Calculated properties

Q: What does DFT-PBEsol give for Cu3Rh in Pm-3m?
A: The bulk modulus is 193 GPa.

Q: What does DFT-PBEsol give for InScO3 in R3c?
A: The bulk modulus is 175 GPa.

Q: What does PET-OMat-S (machine-learned potential) give for Fe2CoPd in P4/mmm?
A: The bulk modulus is 170 GPa.

Q: What does Stillinger-Weber (force field) give for Cd6S4TeSe in C222?
A: The bulk modulus is 56 GPa.

Task: estimate the DFT-PBEsol result for HfZrTiSiO8 in P2.
Answer: bulk modulus 197 GPa

Task: estimate the MACE-MPA-0 (machine-learned potential) result for Mg3ZnSi4O12 in C2.
Answer: bulk modulus 91 GPa

Q: What does PET-OMat-S (machine-learned potential) give for GdCo2Ni3 in Cmmm (remark: not the ground state)?
A: The bulk modulus is 135 GPa.

Task: estimate the SevenNet-0 (machine-learned potential) result for W2MoSi6 in Fmmm.
Answer: bulk modulus 215 GPa

Task: estimate the PET-OMAD-S (machine-learned potential) result for Cs2PbSnCl6 in P4/mmm.
Answer: bulk modulus 24 GPa

Q: What does PET-OMat-S+D3(BJ) (machine-learned potential) give for Sb4S3Te3 in Cm?
A: The bulk modulus is 29 GPa.

Task: estimate the PET-OMat-S+D3(BJ) (machine-learned potential) result for cubic strontium titanium trioxide.
Answer: bulk modulus 175 GPa
Experiment gives it a bulk modulus of 174 GPa (perovskite, isotropic aggregate).

Task: estimate the PET-OMat-S (machine-learned potential) result for Ga3Al5As4Sb4 in P3m1.
Answer: bulk modulus 52 GPa

Task: estimate the MACE-MPA-0 (machine-learned potential) result for NbWGeSi3 in Amm2.
Answer: bulk modulus 218 GPa

Task: estimate the DFT-r2SCAN result for NbTe4 in P4/mcc.
Answer: bulk modulus 39 GPa

Task: estimate the PET-OMat-S (machine-learned potential) result for Fe2Ni2AuCu in Pm.
Answer: bulk modulus 155 GPa

Task: estimate the DFT-PBEsol result for Hf2RuNi in P4/mmm.
Answer: bulk modulus 181 GPa

Task: estimate the MACE-MPA-0 (machine-learned potential) result for Al3InS6 in R3.
Answer: bulk modulus 90 GPa

Q: What does SevenNet-l3i5 (machine-learned potential) give for Al6GaBP8 in F-43m?
A: The bulk modulus is 95 GPa.

Q: What does DFT-PBE give for BaSrF4 in R-3m?
A: The bulk modulus is 59 GPa.

Task: estimate the MACE-MPA-0 (machine-learned potential) result for GeCu2O4 in I-42m.
Answer: bulk modulus 86 GPa

Task: estimate the DFT-PBEsol result for Zn4Te3Se in Amm2.
Answer: bulk modulus 53 GPa

Q: What does PET-OMat-S+D3(BJ) (machine-learned potential) give for Zn3CdCl8 in R-3m?
A: The bulk modulus is 24 GPa.

Q: What does DFT-PBE give for PbSbAsO6 in P312?
A: The bulk modulus is 103 GPa.

Task: estimate the DFT-PBEsol result for Fe2TeSO8F2 in C2 (remark: not the ground state).
Answer: bulk modulus 43 GPa

Q: What does MACE-MPA-0 (machine-learned potential) give for ReWMoO9 in P2/m?
A: The bulk modulus is 157 GPa.

Q: What does MACE-MPA-0 (machine-learned potential) give for TiNbMo2 in Imm2?
A: The bulk modulus is 207 GPa.

Q: What does PET-OMat-S+D3(BJ) (machine-learned potential) give for Se2S in C2?
A: The bulk modulus is 21 GPa.

Q: What does DFT-PBEsol give for MgHg3SO3 in P3m1?
A: The bulk modulus is 81 GPa.

Q: What does DFT-PBE give for ZnSiN2 in P3m1?
A: The bulk modulus is 168 GPa.

Task: estimate the MACE-MPA-0+D3(BJ) (machine-learned potential) result for MgIn6HfO12 in C2.
Answer: bulk modulus 96 GPa

Task: estimate the PET-OMat-S (machine-learned potential) result for Ge7Sn3 in Imm2.
Answer: bulk modulus 48 GPa

Q: What does PET-OMat-S (machine-learned potential) give for AlInN2 in P-4m2?
A: The bulk modulus is 152 GPa.